Simulation summary

| crystal | symmetry | system | method | remark | result |
|---|---|---|---|---|---|
| Na2In2Bi2Sb5As | #31 | - | r2SCAN | - | magnetic moment 0.00 μB/atom |
| CuHg | Pm-3m | - | r²SCAN+rVV10, from the Fermi surface | - | average Drude plasma frequency 9.30 eV |
| Tc2Os3C (technetium osmium carbide) | #187 | wavelength: 633, thickness: 10 | r²SCAN, from the optical spectrum | - | ω_p,intra 6.70 eV |
| Gd2O3 | C2/m | - | r2SCAN | the magnetic order is undecided | magnetic moment 0.00 μB/atom |
| In2SeS | Cc | - | r²SCAN+rVV10 | - | formation energy -0.66 eV/atom |
| NbTeI3 | #13 | temperature: 600, bands: hse06, carriers: electrons, doping: 19 | strained cells' stresses (r²SCAN+rVV10) | - | longitudinal elastic modulus (AMSET input) 25 GPa |
| TiNb4MoSn2 | P-4m2 | - | r2SCAN | - | intrinsic resistivity at 300 K 198.8 μΩ·cm |
| stannite-type Cu2CdGeTe4 | - | - | Boltzmann equation in r²SCAN+rVV10 | - | proportion of κ_L due to wave-like phonon tunnelling at room temperature (Boltzmann equation, r2SCAN) 1.64 %; ratio of maximum to minimum directional lattice thermal conductivity at room temperature from the Boltzmann transport equation with the r2SCAN functional 1.28; smallest eigenvalue of the κ_L tensor at room temperature (r2SCAN-BTE) 4.33 W/m-K; mean phonon Γ/ω at room temperature (r2SCAN BTE) 1.65 %; direction-averaged lattice thermal conductivity κ_L at room temperature from dispersion-corrected r2SCAN 5.1 W/m-K |
| La5Bi2Th3SbO8Te | #99 | - | HSE06 | - | mean atomic volume 21.9 Å³ per atom |
| TlRh5S8 (thallium rhodium sulfide) | #2 | - | r2SCAN | - | formation energy -0.58 eV/atom |
| Ca2TaNbO4F2 | #46 | - | Boltzmann equation in r²SCAN | - | proportion of κ_L due to wave-like phonon tunnelling at room temperature (Boltzmann equation, r2SCAN) 3.01 %; r2SCAN anisotropy ratio (max/min) of the lattice thermal conductivity κ_L at room temperature 5; smallest principal value of the lattice thermal conductivity tensor at room temperature calculated with the r²SCAN functional 3.71 W/m-K; mean relative phonon linewidth at room temperature (r2SCAN) 0.9 %; average lattice thermal conductivity at room temperature from the Boltzmann transport equation with r2SCAN 12.81 W/m-K |
| (100) Cs5SiBiAs2 surface | #62 | - | r2SCAN | perhaps lowered by a distortion | γ_surf 0.17 J m-2 |